DFT results

| Formula | System | Theory | Remark | Number of unhealed bond breaks in the slab |
|---|---|---|---|---|
| clean W(100) | one impact of a neutral 8 eV He atom, incident along the normal, on a line that passes 0.93 Å from W at the top and 1.44 Å from W 1.5 Å below the top, slab at 0 K | r²SCAN molecular dynamics | not checked against measurements; one trajectory, not a mean | 0.00 |